gas-phase addition pathway from VOCl3 + BCl3 to V(BCl2O)Cl4 / transition-state theory with Eckart tunneling on PW6B95-D3(BJ)//ωB97X-D3(BJ) (remark: not checked against measurements; may be far slower at low pressure) / log10 of the bimolecular rate constant in cm³/(molecule·s) at 100 °C (high-pressure limit): -22.5 / log10 of the bimolecular rate constant in cm³/(molecule·s) at 200 °C (high-pressure limit): -21.0 / log10 of the bimolecular rate constant in cm³/(molecule·s) at 300 °C (high-pressure limit): -20.0 / log10 of the bimolecular rate constant in cm³/(molecule·s) at 400 °C (high-pressure limit): -19.3